reaction Ni(Me-amd)2(g) + 4 (CH3)2NNH2(g) → Ni(s) + 2 C2H2(g) + 12 HCN(g) + 17 H2(g), Me-amd: N,N'-dimethylacetamidinate
functional: ωB97M-V with measured sublimation enthalpies
remark: this method missed its lab check
reaction enthalpy at 298 K: 18.01 eV

deposition of one formula unit of solid IrSi from one IrF6(g) and 1/2 Si3H8(g), releasing 1/2 SiF4(g) and 4 HF(g)
functional: ωB97M-V with measured sublimation enthalpies and rev-vdW-DF2's formation energy of the solid
remark: this method missed its lab check
reaction enthalpy at 298 K: -11.81 eV

reaction Sc(N(CH3)2)3(g) + 3/2 Si2Cl6(g) → ScSi(s) + 2 SiCl4(g) + 3 CH3NCH2(g) + H2(g) + HCl(g)
functional: CCSD(T) with measured sublimation enthalpies and rev-vdW-DF2's formation energy of the solid
reaction enthalpy at 298 K: 2.82 eV

reaction Ti(C6H6)2(gas) + 3 SiH2Cl2(gas) ⟶ TiSi(solid) + 2 C6H6(gas) + 2 SiHCl3(gas) + 2 H2(gas)
functional: ωB97M(2) with measured sublimation enthalpies and rev-vdW-DF2's formation energy of the solid
remark: the same calculation in ωB97M-V missed its lab check
reaction enthalpy at 298 K: -1.84 eV

PtF6(g) + 3/2 Si2H6(g) -> Pt(s) + 3 SiF2(g) + 9/2 H2(g)
functional: ωB97M-V with measured sublimation enthalpies
remark: this method missed its lab check
reaction enthalpy at 298 K: -15.15 eV

the reaction MoH2Cp2(g) + 1/3 NH3(g) → Mo(s) + 1/4 CH2CHCCH(g) + 3 CH3CCH(g) + 1/6 N2(g)
functional: CCSD(T) with measured sublimation enthalpies
reaction enthalpy at 298 K: 3.86 eV

reaction TaH3Cp2(g) + 2 SiH3N(CH3)2(g) → TaSi2(s) + 2 CpH(g) + 2 CH3NCH2(g) + 9/2 H2(g)
functional: ωB97M(2) with measured sublimation enthalpies and rev-vdW-DF2's formation energy of the solid
remark: the same calculation in ωB97M-V missed its lab check
reaction enthalpy at 298 K: 2.80 eV

the reaction MoH2Cp2(g) + 3 SiH3Cl(g) → MoSi2(s) + cyclo[CH(SiCl3)CHCHCHCH](g) + CpH(g) + 5 H2(g)
functional: CCSD(T) with measured sublimation enthalpies and rev-vdW-DF2's formation energy of the solid
reaction enthalpy at 298 K: -2.42 eV

reaction TiCpCl3(g) + 3 SiH3Cl(g) → TiSi2(s) + CpH(g) + SiCl2(g) + 2 H2(g) + 4 HCl(g)
functional: CCSD(T) with measured sublimation enthalpies and rev-vdW-DF2's formation energy of the solid
reaction enthalpy at 298 K: 4.55 eV

reaction Ir(EtCp)(chd)(g) + 39/2 O3(g) → Ir(s) + C6H6(g) + 7 CO2(g) + 39/2 O2(g) + 11/2 H2O(g), chd: 1,3-cyclohexadiene
functional: CCSD(T) with measured sublimation enthalpies
reaction enthalpy at 298 K: -73.54 eV

reaction 1/4 [CuCl]4(g) + 1/2 N2H4(g) → Cu(s) + 1/2 NHNH(g) + HCl(g)
functional: CCSD(T) with measured sublimation enthalpies
reaction enthalpy at 298 K: 0.75 eV

reaction Ni(tmeda)Cl2(g) + 5/3 Al(CH3)3(g) → NiAl(s) + 2/3 AlCl3(g) + tmeda(g) + 5/2 C2H4(g) + 5/2 H2(g), tmeda: tetramethylethylenediamine
functional: ωB97M-V with measured sublimation enthalpies and rev-vdW-DF2's formation energy of the solid
remark: this method missed its lab check
reaction enthalpy at 298 K: 0.42 eV